Zr₂BN in Cmcm | r²SCAN+rVV10 | rise of pressure for each kelvin at fixed volume and 300 K by r2SCAN 3.47 MPa/K